Compound, Symmetry, Functional, Formation enthalpy [eV per atom]
trigonal Cr5Se6 (chromium selenide), "P-31c, no. 163", r²SCAN, -0.79
orthorhombic Sc3MgAg intermetallic, "Cmcm, no. 63", r²SCAN, -0.09
monoclinic Br6KRb2Sb, "P21/c, no. 14", r2SCAN+rVV10, -1.48
rhombohedral Y2ScAlS6 (yttrium scandium aluminum sulfide), "R3, no. 146", r²SCAN, -1.99
monoclinic Rb2ZnNp3O12 (rubidium zinc neptunium oxide), "C2/m, no. 12", r2SCAN+U, -2.47
orthorhombic Mg2Zn3Al intermetallic, "Fmmm, no. 69", r²SCAN, -0.05
Mg2Cu6Sb5, I4/mmm, r²SCAN, 0.10
monoclinic La4S2SbSn, "P2/m, no. 10", r2SCAN+rVV10, -1.79
orthorhombic rubidium tetracyanoplatinate, "Imma, no. 74", r²SCAN, -0.27
Ca3Mg2Pd3, P63/mcm, r²SCAN, -0.58
tetragonal Ni5AlTe2 (nickel aluminum telluride), "I4/mmm, no. 139", r2SCAN+rVV10, -0.34
V2Fe3Al3, Immm, r²SCAN, -0.22